[vdW-DF3-opt1] Cd3STe2 [P3m1], neutral vacant Cd site (site 4 of 6), 48-site supercell, all Δμ = 0 relative to the elemental phases (remark: doubtful: it includes the strain energy of another functional's geometry): formation energy = 1.92 eV
[WC] ScRhCoSi2 [I-4m2], neutral Rh antisite on the Co site, 25-site supercell, all Δμ = 0 relative to the elemental phases (remark: doubtful: it includes the strain energy of another functional's geometry): formation energy = -0.63 eV
[rVV10] VPt4SSe9 [P3m1], neutral vacant Pt site (site 2 of 4), 45-site supercell, all Δμ = 0 relative to the elemental phases: formation energy = 2.95 eV
[optB88-vdW] Pt4SSe5Te2 [Pm], neutral vacant Pt site (next to 1 S, 3 Se and 2 Te), 24-site supercell, all Δμ = 0 relative to the elemental phases (remark: doubtful: it includes the strain energy of another functional's geometry): formation energy = 2.10 eV
[PBEsol] Ge2BiSbSe5 [Cm], neutral vacant Sb site, 36-site supercell, all Δμ = 0 relative to the elemental phases: formation energy = 1.47 eV
[BEEF-vdW] TaW2Mo [Fm-3m], neutral vacant W site, 32-site supercell, all Δμ = 0 relative to the elemental phases (remark: doubtful: it includes the strain energy of another functional's geometry): formation energy = 3.48 eV
[r2SCAN+D3(BJ)] VMo2NbO8 [Cmmm], neutral vacant Mo site, 24-site supercell, all Δμ = 0 relative to the elemental phases (remark: not the ground state; doubtful: it includes the strain energy of another functional's geometry): formation energy = 3.59 eV
[r2SCAN+D3(BJ)] Ga3Al5N4P4 [Pm], neutral P vacancy (site 1 of 4), 32-atom cell, from the pure elements (remark: doubtful: it includes the strain energy of another functional's geometry): formation energy = 3.17 eV
[PBEsol] La5Si3O [Fmmm], neutral vacant La site (14-fold site), 36-site supercell, all Δμ = 0 relative to the elemental phases: formation energy = 1.10 eV
[OFR2] Nb4CoAs [P4/mcc], neutral As antisite on the Nb site, 24-site supercell, all Δμ = 0 relative to the elemental phases (remark: doubtful: it includes the strain energy of another functional's geometry): formation energy = 0.35 eV
[PBEsol] La2Se3 [P21/m], neutral vacant Se site (4-fold site), Se-rich limit, 30-atom supercell: formation energy = 2.61 eV
[r2SCAN+SOC] Zr5Pb3 [P63/mcm], neutral H interstitial, 32-atom cell, Pb-rich (remark: doubtful: it includes the strain energy of another functional's geometry): formation energy = -0.30 eV